At the BEEF-vdW level, Ti4PbSiN2 [P-6m2, no. 187] shows a V/N of 14.0 Å³/atom.